Simulation summary

Crystal  Symmetry  System  Method  Remark  Result
Sr-Rh-Zn compound Sr$_{4}$Rh$_{3}$Zn  #25  -  DFT (r2SCAN)  -  Néel temperature 51 K
Na4Sc3PaSe8  R-3m  -  DFT (r2SCAN)  -  average Na Bader charge 0.86 e; average Sc Bader charge 1.78 e; average Pa Bader charge 2.03 e; average Se Bader charge -1.35 e
AlN (10-10) on a PbSe (100) substrate  -  -  r2SCAN+rVV10 with HSE06 band edges  this method missed its lab check  ΔE$_{c}$ (AlN relative to PbSe) 3.29 eV
V-Au-Al compound V$_{2}$AuAl  #139  Mössbauer signal from 197Au nuclei  DFT (r2SCAN)  -  Mössbauer quadrupole splitting of gold -2.77 mm/s; main component V$_{zz}$ of the EFG tensor at Au -26.1 ×10²¹ V/m²; asymmetry parameter of the electric field gradient at Au 0.00
Ca-Au-Ga compound Ca$_{2}$Au$_{6}$Ga  #164  Mössbauer signal from 197Au nuclei  DFT (r2SCAN)  -  Mössbauer quadrupole splitting of gold -1.25 mm/s; main component V$_{zz}$ of the EFG tensor at Au -11.4 ×10²¹ V/m²; asymmetry parameter of the electric field gradient at Au 0.44
Pm-3m Sc3InN(110) on Pnma LaYO3(001)  -  -  r2SCAN+rVV10  -  interfacial dipole 1.96 eV
juangodoyite Na$_{2}$Cu(CO$_{3}$)$_{2}$  -  300 K  DFT (r2SCAN)  -  phonon thermal conductivity parallel to c 1.8 W m-1 K-1
Mn-Ni-Pt compound MnNi$_{2}$Pt$_{8}$  #12  -  r2SCAN+SOC  -  MCA constant 3.42 MJ/m³; E$_{MAE}$ 1.1 meV per magnetic atom; magnetocrystalline anisotropy field μ₀H_A 14 T; dimensionless magnetic hardness (κ) 3.43; upper bound on (BH)_max 73 kJ/m³
1L PtS$_{2}$/In (001) interface  -  -  r2SCAN+rVV10  -  ΔE$_{vac}$ on adding the sheet 1.047 eV
barium hafnium nitride BaHfN$_{2}$  #129  V$_{\mathrm{Hf}}$ center  r2SCAN with HSE06 band edges  -  no. of unpaired electrons for defect charge 0 2
La-Au-Sn compound LaAu$_{4}$Sn$_{6}$  #121  -  DFT (r2SCAN)  -  magnitude of C$_{Q}$(Au) 74.2 MHz; highest NQR transition frequency for Au 37.7 MHz
Bi$_{2}$WO$_{4}$(TeO$_{3}$)$_{2}$  #15  Te$_{\mathrm{W}}$ center, defect formation energy minimized over growth conditions  r2SCAN+rVV10 with HSE06 band edges  -  formation energy ΔE$_{f}$ with the Fermi level at the center of the bandgap 0.58 eV